Computed values

formula; symmetry; theory; calculated band gap [eV]
ZrNb₂O₆; P4₂/mnm; GGA-PBE; 0.00
LiBe₂(BO₃)F₂; R32; HSE06; 8.17
Li4(PO4)F; Cc; HSE06; 8.12
Tl2CaO4; Cmcm; HSE06; 1.03